Computed values

compound  space group  method  elastic stiffness constant C16 [GPa]
Mg10PtBi4  I4/m  r2SCAN+rVV10  -2.4